Computed values

SiO2 film on the Si(001) substrate in model 2, regular Si-Si bond with added H (charge 0; spin moment 1 μB; 1.8 Å into the Si from the interface; nearest its centre are Si at 0.9 Å, Si at 2.3 Å and H at 2.6 Å) in a stack / PBEsol on HSE06 geometries (remark: atoms' shifts narrowly missed their lab check; one small model of the interface; atoms move off their sites; the passivant doesn't stay bonded at the defect; the named bond stays whole, and another breaks) / initial-state O 1s binding-energy shift caused by the defect (one atom 4.3 Å from the defect's centre) -0.05 eV / initial-state Si 2p binding-energy shift caused by the defect (one atom 4.3 Å from the defect's centre) -0.05 eV / initial-state Si 2p binding-energy shift caused by the defect (mean over 2 atoms 4.6 Å from the defect's centre) -0.08 eV / initial-state Si 2p binding-energy shift caused by the defect (one atom 5.1 Å from the defect's centre) 0.02 eV / initial-state Si 2p binding-energy shift caused by the defect (one atom 5.2 Å from the defect's centre) 0.00 eV / initial-state Si 2p binding-energy shift caused by the defect (one atom 5.7 Å from the defect's centre) -0.38 eV